DFT results

r2SCAN+U run on lithium copper titanium oxide Li₅Cu₃Ti₄O₁₂ (C2/m, monoclinic), window: 98 140 finished: frequency of the strongest IR mode between 98 and 140 cm⁻¹ = 108 cm-1, maximum IR mode intensity (98–140 cm⁻¹) = 37 km/mol per formula unit, volume-normalised total infrared band strength in the range 98–140 cm⁻¹ = 0.16 km/mol per Å³, fraction of the full-spectrum IR intensity in the strongest line between 98 and 140 cm⁻¹ = 0.00 %, highest Γ-point phonon frequency without LO–TO splitting = 758 cm-1